DFT results

1. LaCoCu2 (R3m): r²SCAN ΔHf 0.02 eV/atom
2. cubic Mo1 Ni1 Ti2 (Fm-3m): r²SCAN volume per atom 14.4 Å³/atom
3. tetragonal Au1 Mg1 Y2 (P4/mmm): r²SCAN ρ(300 K) 41.5 micro-ohm cm
4. rhombohedral Cd1 S2 Te3 Zn4 (R3m): HSE ΔHf -0.69 eV/atom